ferroelectric o-phase (Pca21) Hf0.5Zr0.5O2 (001) layer between two grounded Mo (110) contacts, 8 cation planes thick, ordered alloy, bcc Mo strained to fit the film, abrupt single-domain model, polarization counted from cubic fluorite, with Nb in place of all the outermost cations and 1/2 O added for each outermost cation at its top interface, polarized away from the top interface by TASK on r²SCAN+rVV10 geometries (remark: not checked against measurements) → shift of the top interface's electron barrier from the stoichiometric interface's 0.51 eV
short-circuited Pt(111)/wurtzite Al0.67Sc0.33N(0001)/Pt(111) capacitor, 8 cation planes thick, ordered alloy with zigzag chains of the rarer cation, fcc Pt strained to fit the film, abrupt single-domain model, with 2/3 N added for each outermost cation at its top interface, polarized toward the top interface by TASK on r²SCAN+rVV10 geometries (remark: not checked against measurements) → shift of the top interface's electron barrier from the stoichiometric interface's 0.00 eV
shorted SrRuO3(001)/BaTiO3(001)/SrRuO3(001) MFM stack (tetragonal P4mm ferroelectric, RuO2 electrode termination), 17 cation planes thick, ending in BaO, cubic perovskite SrRuO3 strained to fit the film, abrupt single-domain model, with Sr in place of all the outermost cations at its top interface, polarized away from the top interface by TASK on r²SCAN+rVV10 geometries (remark: not checked against measurements; sensitive to spin; sensitive to spin in the reference capacitor) → shift of the top interface's electron barrier from the stoichiometric interface's 0.08 eV
ferroelectric o-phase (Pca21) Hf0.5Zr0.5O2 (001) layer between two grounded W (110) contacts, 8-cation-layer monodomain film, cation-ordered, sharp interfaces, bcc W electrodes strained to the film lattice, 1/2 excess F per terminal cation at the top interface, P referenced to cubic fluorite and directed away from the top electrode by r²SCAN+rVV10 (remark: not checked against measurements) → shift of the top interface's electron barrier from the stoichiometric interface's -0.17 eV
ferroelectric o-phase (Pca21) Hf0.5Zr0.5O2 (111) layer between two grounded Ru (0001) contacts, 6 cation planes thick, ordered alloy, hcp Ru strained to fit the film, abrupt single-domain model, polarization counted from cubic fluorite, with Al in place of all the outermost cations and 1/2 O removed for each outermost cation at its top interface, polarized toward the top interface by RPBE on r²SCAN+rVV10 geometries (remark: not checked against measurements) → shift of the top interface's electron barrier from the stoichiometric interface's -0.17 eV
short-circuited Al(111)/wurtzite Al0.67Sc0.33N(0001)/Al(111) capacitor, 8 cation planes thick, ordered alloy with zigzag chains of the rarer cation, fcc Al strained to fit the film, abrupt single-domain model, with 1/3 H added for each outermost cation at its top interface, polarized toward the top interface by RPBE on r²SCAN+rVV10 geometries (remark: not checked against measurements; an electrode reconstructed; an electrode reconstructed in the reference capacitor) → shift of the top interface's electron barrier from the stoichiometric interface's -0.21 eV
CoSi2(001)/Pca2_1-Hf0.5Zr0.5O2(001)/CoSi2(001) junction in short circuit with Si termination of both electrodes, 8 cation planes thick, ordered alloy, fluorite-type CoSi2 strained to fit the film, abrupt single-domain model, polarization counted from cubic fluorite, with 1 O removed for each outermost cation at its top interface, polarized away from the top interface by LDA on r²SCAN+rVV10 geometries (remark: not checked against measurements; the electrode is strained by up to 5.1%) → shift of the top interface's electron barrier from the stoichiometric interface's -0.02 eV
shorted SrRuO3(001)/PbTiO3(001)/SrRuO3(001) MFM stack (tetragonal P4mm ferroelectric, SrO electrode termination), 17 cation planes thick, ending in TiO2, cubic perovskite SrRuO3 strained to fit the film, abrupt single-domain model, with Hf in place of all the outermost cations at its top interface, polarized toward the top interface by RPBE on r²SCAN+rVV10 geometries (remark: not checked against measurements; sensitive to spin; a band edge is near the Fermi level in r2SCAN+rVV10, so carriers may spill into the film; sensitive to spin in the reference capacitor; carriers spilled into the film in r2SCAN+rVV10, so barriers and fields reflect a pinned band edge, not the interface in the reference capacitor) → shift of the top interface's electron barrier from the stoichiometric interface's 0.11 eV